DFT results

* reaction Mo((CH3)3CNH)((CH3)3CN)N* → Mo((CH3)3CN)N* + (CH3)3CNH* on Mo/N-terminated β-Mo2N(001): optB88-vdW//rev-vdW-DF2 (remark: this method puts whole depositions too far uphill; the program warned about an electronic state) ΔE_rxn (species adsorbed separately) 0.63 eV